[DFT (PBE)] cobalt aluminide (CoAl), film, in (100) orientation,, about 8 Å thick (on the ordered crystal's own axes), with Ga for the outermost Al: net moment = 0.4 μB per atom
[DFT (PBE)] bcc iron, (111)-oriented surface, 12.2 Å film: net moment = 2.4 μB per atom
[DFT (PBEsol)] orthorhombic NbV3O8 (space group No. 21): net moment = 0.3 μB per atom
[WC] Mn3Ge (space group Pm-3m), (111) surface, 6.2 Å film: net moment = 1.3 μB per atom
[rVV10] rhombohedral chromium trichloride (space group No. 148), ultrathin sheet, 2 layers: net moment = 0.8 μB per atom
[DFT (PBEsol)] tetragonal KCoMnAs2 (space group No. 119), (100)-oriented surface, 7.6 Å film: net moment = 0.6 μB per atom
[DFT (PBE)] orthorhombic MnFeNi2 (space group No. 47), (110)-oriented surface, 8.3 Å film: net moment = 2.0 μB per atom
[DFT (r2SCAN)] triclinic ordered Mg0.5Cd0.5HfRe2Fe2 (space group No. 1): net moment = 0.6 μB per atom